CrSb2 (space group C2/c) | r²SCAN | shear modulus: 26 GPa | Young's modulus: 65 GPa
Sr7Cu8VO16 (space group Imm2) | r2SCAN+U | shear modulus: 52 GPa | Young's modulus: 135 GPa
Rh6CdSi3As (space group P-6m2) | r²SCAN | shear modulus: 78 GPa | Young's modulus: 208 GPa
Li3AgSn (space group R3m) | r2SCAN+rVV10 | shear modulus: 22 GPa | Young's modulus: 55 GPa
TbNiZn (space group P-62m) | r²SCAN | shear modulus: 34 GPa | Young's modulus: 90 GPa
Ca6Bi3O2 (space group I4/mmm) | r2SCAN+rVV10 | shear modulus: 22 GPa | Young's modulus: 57 GPa
MoAs2 (space group C2/m) | r²SCAN | shear modulus: 95 GPa | Young's modulus: 236 GPa
rhombohedral Sb2Se3 (space group R-3m) | r2SCAN+D4 | shear modulus: 21 GPa | Young's modulus: 51 GPa
NaBi (space group P4/mmm) | r2SCAN+rVV10 | shear modulus: 17 GPa | Young's modulus: 43 GPa
Mg3Si4O10(O2) (space group Cc) | r2SCAN+rVV10 | shear modulus: 31 GPa | Young's modulus: 82 GPa
TbTaO4 (space group C2/c) | r²SCAN | shear modulus: 78 GPa | Young's modulus: 202 GPa
Fe5Co4 (space group I4/mmm) | r²SCAN | shear modulus: 110 GPa | Young's modulus: 280 GPa
LiCa2FeN2 (space group P4_2/mnm) | r²SCAN | shear modulus: 44 GPa | Young's modulus: 111 GPa
rock-salt ZrN (space group Fm-3m) | GGA-PBEsol | shear modulus: 161 GPa | Young's modulus: 404 GPa [experimental value: shear modulus = 157 GPa (cubic rocksalt), Young's modulus = 510 GPa (fcc)]
Zr10N8H (space group P-1) | r²SCAN | shear modulus: 128 GPa | Young's modulus: 323 GPa
double perovskite Ba2InNbO6 | r2SCAN+rVV10 | shear modulus: 90 GPa | Young's modulus: 228 GPa